First-principles data

a Bi monomer at a close-packed step on Ir(100) was studied in r2SCAN+rVV10 (remark: this method missed its lab check on barriers), where its hopping barrier on the upper terrace equals 0.957 eV, its hopping barrier along the step's foot equals 0.549 eV, its barrier for descending the step by a hop, from its upper edge equals 1.282 eV and its Ehrlich-Schwoebel barrier by a hop (descent saddle less terrace saddle) equals 0.326 eV.
An O atom (bonded to 1 In, 1 Ga and 2 Zn; 2.95 Å from the defect) at an O vacancy with one H 3.1 Å away (charge -1; as H on metal; the missing O was bonded to 1 Ga and 2 Zn; the metals nearest to the vacant site are Zn at 1.6 Å, Ga at 1.6 Å, Zn at 2.2 Å, Zn at 2.6 Å and In at 3.3 Å) in a-In–Ga–Zn–O with cation ratio In:Ga:Zn = 2:1:1 was studied in r²SCAN (remark: not checked against measurements; a learned potential made the glass; the structure isn't a minimum in HSE06; it may ionize in a larger cell; metals trap two of the electrons, and in HSE06 such forms are almost never as stable as charge +1; without the cell's charged background, about 0.2 eV higher per unit of positive charge; with the core hole its sign may differ), where its initial-state O 1s binding-energy shift (relative to its element's mean in the defect-free film) equals 0.37 eV and its initial-state O 1s binding-energy shift (relative to the same atom without the defect) equals 0.03 eV.
A strontium dopant on a zirconium site paired with a nitrogen dopant on an oxygen site in monoclinic zirconium oxide (P2_1/c, monoclinic) (charge +2, spin 1/2, on the O site with 3 Zr at a mean 2.09 Å, about C1 symmetry, nucleus: Zr with 7 O at 2.01 to 2.32 Å and 1 N at 2.63 Å, 2.63 Å from the atom with the most spin) was studied in PBEsol on HSE06 geometries (remark: the isotropic part lacks core polarization), where its axial ⁹¹Zr hyperfine coupling b (A∥ = a + 2b) equals -1.21 MHz.
The reaction N-H* + AlHMe2 → N-AlMe2* + H2 (first ligand exchange) on β-Si3N4(0001) terminated with 6.0 NH2 and 6.0 NH groups per nm² (1.50 nm² cell) was studied in RPBE//r2SCAN+rVV10 (remark: not checked against measurements), where its adsorption energy before reaction (negative if bound) equals -0.79 eV, its reaction energy (from the separated reactants to the separated products) equals -0.58 eV, its reaction energy (from the separated reactants to the separated products, at the best site found) equals -0.37 eV, its reaction energy (from the separated reactants to the adsorbed products, before desorption) equals -0.52 eV and its desorption energy of the gaseous product equals -0.06 eV.
An O atom (neighbours Ga at 1.83 Å (which has 3 O), Ga at 1.84 Å (4 O), Zn at 2.03 Å (4 O); 3.08 Å from the defect) at an O vacancy holding one H (charge 0; as H on metal; the missing O was bonded to 1 In, 1 Ga and 1 Zn; nearest metals In at 1.5 Å, Ga at 1.8 Å, Zn at 2.2 Å, Zn at 3.4 Å and Zn at 3.5 Å) in amorphous InGaZnO4 with a low mass density of 5.24 g cm⁻³ was studied in r²SCAN (remark: not checked against measurements; a learned potential made the glass; this form is never the stable one in HSE06), where its isotropic ¹⁷O hyperfine coupling equals -80.0 MHz, its principal ¹⁷O hyperfine value (smallest in size) equals -69.0 MHz, its principal ¹⁷O hyperfine value (middle in size) equals -70.0 MHz and its principal ¹⁷O hyperfine value (largest in size) equals -101 MHz.
Within r2SCAN+rVV10, EtSH adsorbed on Ge(111), with one Cl on each top Ge atom (coverage 0.80 per nm², intact) (remark: not checked against measurements) is found to have an adsorption energy (negative if bound) of -0.26 eV.
Within CCSD(T)//ωB97X-D3(BJ), the gas-phase ion-pair dissociation e⁻ + CrOF4 → CrF4⁻ + O⁺ + e⁻ (remark: not checked against measurements; a large triples correction) is found to have a thermochemical threshold energy at 0 K of 12.25 eV.
Within HSE, a substitutional germanium atom paired with a substitutional gold atom in diamond cubic silicon (net spin 2 μB at charge +1 and 3 μB at charge 0) (remark: the spin is unsure) is found to have a transition level above valence band (+1/0) of 0.25 eV and a transition level below conduction band (+1/0) of 0.89 eV.
Within LAK ΔSCF on r2SCAN geometries, a metal with a share of the trapped electrons at an O vacancy holding one H (charge -1; with two electrons trapped on metals) in amorphous In-Ga-Zn oxide (In:Ga:Zn = 1:3:2) (remark: not checked against measurements; a learned potential made the glass; some sites may ionize in a larger cell; some sites include a lasting rearrangement of the glass; most sites are probably less stable than at charge +1) is found to have a scatter (1σ) of the core-level In 3d binding-energy shift (over 13 sites where that is In) of 0.27 eV and a scatter (1σ) of the core-level Zn 2p binding-energy shift (over 11 sites where that is Zn) of 0.45 eV.
Within DD-PBE0 on HSE06 geometries, a silicon dopant on an aluminum site paired with a carbon dopant on an oxygen site in corundum (aluminium oxide) (charge +2, spin 1/2, about C1 symmetry, nucleus: O with 4 Al at 1.86 to 2.12 Å, 2.53 Å from the atom with the most spin) is found to have an isotropic ¹⁷O hyperfine coupling a of -24.1 MHz, an axial ¹⁷O hyperfine coupling b (A∥ = a + 2b) of -8.79 MHz, a quadrupole coupling eQVzz/h of ¹⁷O of 2.11 MHz and a net spin on the atom (in its Voronoi cell) of 0.053 electrons.
a single Sb adatom at a B step (with a triangular microfacet) of Ru(0001) was studied in transition-state theory on PBEsol (remark: the same calculation in r2SCAN+rVV10 missed its lab check on barriers; the prefactor is assumed, and may be tenfold off), where its rate per path of descending the step by exchange (25 °C) equals 2.8e-05 s⁻¹, its rate per path of descending the step by exchange (100 °C) equals 0.067 s⁻¹, its rate per path of descending the step by exchange (250 °C) equals 480 s⁻¹ and its rate per path of descending the step by exchange (400 °C) equals 65000 s⁻¹.
The etch step *HfBr + HBr(g) → *HfBr-Br + H (on 1 O) (HBr splitting its H-Br bond; once the site has reacted with 1 HBr) on bare a-HfO2 slab (1.19 nm² cell) was studied in HSE06-D3(BJ)//r2SCAN+rVV10 (remark: not checked against measurements; a barrierless path may exist; a lower path may exist; one patch of a glass that a learned potential made; the product is barely a minimum), where its reverse barrier equals 0.01 eV.
gaseous In(O2CH)2 (name: bis(formato)indium) was studied in G0W0@ωB97X-D3(BJ)//ωB97X-D3(BJ) (remark: not checked against measurements), where its binding energy of occupied level 1 (counted from the highest, with levels of like energy grouped) equals 8.8 eV, its binding energy of occupied level 2 (counted from the highest, with levels of like energy grouped) equals 11.3 eV, its binding energy of occupied level 3 (counted from the highest, with levels of like energy grouped) equals 11.6 eV, its binding energy of occupied level 4 (counted from the highest, with levels of like energy grouped) equals 11.8 eV, its binding energy of occupied level 5 (counted from the highest, with levels of like energy grouped) equals 12.2 eV and its binding energy of occupied level 6 (counted from the highest, with levels of like energy grouped) equals 13.6 eV.
Within HISS + transition-state theory with r2SCAN prefactors, interstitial hydrogen in amorphous indium gallium zinc oxide (In:Ga:Zn = 2:1:2) (161-atom sample no. 7) (remark: a learned potential made the glass; the activation energy is too high, to judge by measurements) is found to have a log10 of the defect's diffusivity in cm²/s (charge +1, at 100 °C) of -20.3, a log10 of the defect's diffusivity in cm²/s (charge +1, at 200 °C) of -16.1, a log10 of the defect's diffusivity in cm²/s (charge +1, at 300 °C) of -13.4 and a log10 of the defect's diffusivity in cm²/s (charge +1, at 400 °C) of -11.6.
Within harmonic transition-state theory on r2SCAN+rVV10//rev-vdW-DF2, H–O bond cleavage in adsorbed OH, leaving H* and O*, on CoSi2(110) with mixed Co/Si termination (remark: the same calculation in rev-vdW-DF2 missed its lab check on barriers) is found to have a log10 of the forward rate constant in s⁻¹ (200 °C) of 4.7, a log10 of the forward rate constant in s⁻¹ (300 °C) of 6.1, a log10 of the forward rate constant in s⁻¹ (400 °C) of 7.1 and a log10 of the backward rate constant in s⁻¹ (300 °C, per site at unit coverages) of 0.1.
A zirconium dopant on a silicon site paired with an arsenic dopant on a silicon site in α-quartz silicon dioxide (net spin 1 μB at charge 0 and 0 μB at charge -1) was studied in HSE (remark: one charge is never the lowest (negative U); such values missed their lab check), where its relaxation energy (charge 0, from the geometry of charge -1) equals 1.75 eV, its Huang Rhys factor (charge 0, from the geometry of charge -1) equals 76, its effective phonon energy (charge 0, along the 0/-1 configuration coordinate) equals 19 meV, its relaxation energy (charge -1, from the geometry of charge 0) equals 2.10 eV, its Huang Rhys factor (charge -1, from the geometry of charge 0) equals 84 and its effective phonon energy (charge -1, along the 0/-1 configuration coordinate) equals 22 meV.
Sn_1 on Ta(110) was studied in r2SCAN+rVV10, where its distance to the nearest Ta atom (at the easiest hop's saddle) equals 2.84 Å, its height above the clean surface's outermost atom (at the easiest hop's saddle) equals 2.38 Å, its Bader charge (at the easiest hop's saddle) equals -0.22 e and its magnitude of its Hirshfeld spin moment (at the easiest hop's saddle) equals 0.00 μB.
Within TASK, oxygen vacancy near the a-Al2O3/a-SiO2 interface (0.5 Å into the amorphous SiO2 from interface 1) (remark: one site in one model; shallow levels aren't counted; the defect moves or rebonds away from this site; includes a wider rearrangement of the stack) is found to have a stable charge with the Fermi level at the VBM of amorphous Al2O3 of 2 e and a stable charge with the Fermi level at the CBM of amorphous Al2O3 of -2 e.
Within r2SCAN on HSE06 geometries, a silicon dopant on an yttrium site paired with a germanium dopant on an yttrium site in cubic yttrium(III) oxide (charge +1, spin 1/2, on the Y site with 6 O at a mean 2.28 Å and the Y site with 6 O at a mean 2.28 Å, about C1 symmetry, nucleus: Ge with 3 O at 1.82 to 1.89 Å, part of the defect and with the most spin) (remark: this charge is never the stable one; the isotropic part lacks core polarization) is found to have an isotropic ⁷³Ge hyperfine coupling a of -753 MHz and an axial ⁷³Ge hyperfine coupling b (A∥ = a + 2b) of -16.3 MHz.
the solution equilibrium [Cr(H2O)6]^3+ + C2H4O7P2^4- <=> [Cr(C2H5O7P2)(OH)(H2O)3]^- + 2 H2O (water as solvent) (ligand, in any protonation state: 1-hydroxyethane-1,1-diphosphonate) was studied in ωB97M-V/C-PCM//B3LYP-D4 with no outer waters (remark: the same calculation in ωB97M-V/SMD missed its lab check), where its log10 of the binding constant at 25 °C equals 81.2.
A magnesium dopant on a silicon site paired with a boron dopant on a carbon site in 4H-silicon carbide (4H polytype, charge 0, spin 1/2, on the hexagonal site of Si and the quasi-cubic site of C, about C1 symmetry, nucleus: B with 3 Si at 1.93 Å and 1 Mg at 2.29 Å, part of the defect, 3.6 Å from the atom with the most spin) was studied in r2SCAN on HSE06 geometries (remark: this charge is never the stable one), where its quadrupole coupling eQVzz/h of ¹¹B equals 5.13 MHz and its net spin on the atom (in its Voronoi cell) equals 0.019 electrons.
Within HSE, an O atom (bonded to 1 H at 0.97 Å, 1 Zn at 2.04 Å and 2 In at 2.27 to 2.36 Å; bonded to the added H; 7.0 Å into the amorphous InGaZnO4 from the interface) at an O vacancy with added 2 H (charge +4; 6.3 Å into the amorphous InGaZnO4 from the interface) in a stack of amorphous Al2O3 on amorphous InGaZnO4 (remark: one small model of the interface; includes a wider rearrangement of the stack; an unsure alignment; the passivant doesn't stay bonded at the defect) is found to have an intrinsic-atomic-orbital (IAO) charge of O (ground state) of -0.86 e.
Sn on S's site in Zn4SeS3 (P-43m) (an ordered alloy) was studied in r2SCAN with HSE06 band edges (remark: a charge may not be stable; the host's gap may be too narrow), where its transition level above valence band (-1/-2) equals 2.79 eV and its transition level below conduction band (-1/-2) equals 0.24 eV.
Within ωB97M-V/SMD//B3LYP-D4, the second intermediate in the aqueous cleavage of the Ge-Ge bond of GeH2(GeH3)-GeH3 (a cluster model of germanium) by OH⁻ (no further explicit waters, etchant at 1 mol/L, associative path; at this point: with the bond broken and a new group on the center) is found to have an intrinsic atomic orbital charge on the central Ge of 0.69 e, an intrinsic atomic orbital charge on the leaving Ge of -0.41 e and a Ge-O Wiberg bond order (new bond) of 0.75.
Ca on Ga's site next to P on N's site in wurtzite GaN (P63mc) (net spin 1 μB at charge +2 and 0 μB at charge +1, in a metastable form at charge +2) was studied in HSE (remark: it has rearranged away from the named sites; one charge is never the lowest (negative U)), where its mass-weighted displacement ΔQ between the charge states (+2/+1) equals 2.21 amu^½ Å and its largest displacement of an atom between the charge states (+2/+1) equals 0.18 Å.
Ag in place of one Ni atom 1.4 Å below the Al-terminated NiAl(100) surface was studied in rev-vdW-DF2 (remark: metastable, as a structure with a displaced host atom lies lower), where its height of Ag above the clean surface's top atoms equals -0.80 Å, its displacement of Ag from the lattice site equals 0.56 Å, its distance from Ag to the nearest Al equals 2.57 Å, its distance from Ag to the nearest Ni equals 2.89 Å, its Bader charge of Ag equals -1.33 e and its largest displacement of a host atom equals 0.39 Å.
the reaction Ti(CH2)(CH3)Cp2* → Ti(CH3)Cp2* + CH2* on N/Ti-terminated TiN(100) was studied in harmonic transition-state theory on RPBE//rev-vdW-DF2 (remark: the barrier may be too low, as DFT didn't follow the whole path), where its log10 of the forward rate constant in s⁻¹ (200 °C) equals -0.6, its log10 of the forward rate constant in s⁻¹ (300 °C) equals 1.8, its log10 of the forward rate constant in s⁻¹ (400 °C) equals 3.4 and its log10 of the backward rate constant in s⁻¹ (300 °C, per site at unit coverages) equals 13.1.
the abstraction RhH(PF3)4(g) + Cl(g) → Rh(PF3)4(g) + HCl(g) was studied in PBE0-D3(BJ)//ωB97X-D3(BJ) (remark: the same calculation in ωB97M-V missed its lab check on transition metals' reaction enthalpies), where its reaction enthalpy at 298 K equals -114.1 kJ/mol.
the gas-phase dissociation IrCp(CO)(NCMe)⁺ (rearranged) → IrCp(NCMe) + CO⁺ (NCMe: acetonitrile) was studied in ωB97M-V//ωB97X-D3(BJ) (remark: not checked against measurements), where its dissociation energy at 0 K equals 9.68 eV.
P at the Σ27 (115)[1-10] symmetric tilt grain boundary in fcc Cu (one solute atom per 1.00 nm²) was studied in GGA-PBEsol (remark: only its sign in r2SCAN was checked against measurements), where its Rice-Wang change in the work of separation per solute atom (negative if embrittling) (solute at its most stable site on either fracture surface) equals -0.91 eV.
Within rev-vdW-DF2, interstitial H beneath the N-terminated (10-11) surface of ε-TaN (1.2 H atoms/nm², most stable site up to 2.15 Å deep) is found to have a height of H above the clean surface's top atoms of -1.40 Å, a distance from H to the nearest Ta of 1.91 Å, a distance from H to the nearest N of 2.24 Å and a Bader charge of H of -0.51 e.
An O atom (neighbours Zn at 1.92 Å (which has 4 O), Zn at 1.94 Å (4 O), In at 2.08 Å (5 O), Zn at 2.08 Å (4 O); 2.96 Å from the defect) at an O vacancy holding one H (charge +1; as H on metal; the missing O was bonded to 1 In and 3 Zn; nearest metals Zn at 1.8 Å, In at 2.1 Å, Zn at 2.5 Å, Zn at 2.6 Å and Zn at 2.9 Å) in amorphous In-Zn-O with In:Zn = 1:3 was studied in r2SCAN ΔSCF (remark: not checked against measurements; a learned potential made the glass; without the cell's charged background, about 0.2 eV higher per unit of positive charge), where its core-level O 1s binding-energy shift (relative to its element's mean in the defect-free film) equals 0.51 eV.